Calculated properties

When triclinic ordered Hf₀.₅Zr₀.₅SnO₄ (P1̄, No. 2) (1 + 1 superlattice) is calculated with r2SCAN, the density ρ is 7.076 g/cm^3, the mean nearest-neighbor separation is 2.067 Å, the lattice parameter along the a axis is 4.803 Å, the b-axis lattice constant is 5.779 Å, the length of lattice vector c is 5.797 Å and the average distance d_avg from Hf to the 6 nearest atoms is 2.082 Å.
When tetragonal ordered CdTe₀.₅Se₀.₅ (P4/nmm, No. 129) (2 + 2 superlattice) is calculated with PBE, the density ρ is 6.796 g/cm^3, the mean nearest-neighbor separation is 2.858 Å, the lattice parameter along the a axis is 4.195 Å, the length of lattice vector c is 11.98 Å, the average distance d_avg from Te to the 6 nearest atoms is 3.035 Å and the average distance d_avg from Se to the 6 nearest atoms is 2.920 Å.
We ran r2SCAN on tetragonal BaSrTaSnO₆ (P4/mmm, No. 123) (2 + 2 superlattice) and found that its density ρ is 7.249 g/cm^3, its mean nearest-neighbor separation is 2.199 Å, its lattice parameter along the a axis is 4.126 Å, its length of lattice vector c is 16.70 Å, its average distance d_avg from Ba to the 12 nearest atoms is 2.967 Å and its average distance d_avg from Sr to the 12 nearest atoms is 2.897 Å.
We ran PBEsol on trigonal ordered Ti₂Al₀.₅Ga₀.₅C (P3̄m1, No. 164) (2 + 2 superlattice) and found that its density ρ is 4.804 g/cm^3, its mean nearest-neighbor separation is 2.278 Å, its lattice parameter along the a axis is 3.041 Å, its length of lattice vector c is 26.94 Å, its average distance d_avg from Ga to the 12 nearest atoms is 2.925 Å and its average distance d_avg from Al to the 12 nearest atoms is 2.956 Å.
We ran PBEsol on trigonal ordered Cd₀.₅Mg₀.₅S₀.₅Se₀.₅ (P3m1, No. 156) and found that its density ρ is 4.050 g/cm^3, its mean nearest-neighbor separation is 2.497 Å, its lattice parameter along the a axis is 4.173 Å, its length of lattice vector c is 6.737 Å and its average distance d_avg from Mg to the 4 nearest atoms is 2.526 Å.
We ran PBE on 2H-AuAlO2 (P63/mmc) and found that its density ρ is 9.277 g/cm^3, its mean nearest-neighbor separation is 1.988 Å, its lattice parameter along the a axis is 2.929 Å, its length of lattice vector c is 12.33 Å and its average distance d_avg from Al to the 6 nearest atoms is 1.939 Å.
We ran PBEsol on orthorhombic In₃AlPNSb₂ (Pmm2, No. 25) (1 + 1 superlattice) and found that its density ρ is 5.573 g/cm^3, its mean nearest-neighbor separation is 2.411 Å, its lattice parameter along the a axis is 3.572 Å, its b-axis lattice constant is 4.398 Å, its length of lattice vector c is 12.52 Å and its average distance d_avg from N to the 2 nearest atoms is 1.949 Å.
We ran PBEsol on hexagonal ordered Zr₀.₅Ti₀.₅ (P6̄m2, No. 187) (1 + 1 superlattice) and found that its density ρ is 5.891 g/cm^3, its mean nearest-neighbor separation is 3.001 Å, its lattice parameter along the a axis is 3.053 Å, its length of lattice vector c is 4.856 Å, its average distance d_avg from Zr to the 12 nearest atoms is 3.027 Å and its average distance d_avg from Ti to the 12 nearest atoms is 3.027 Å.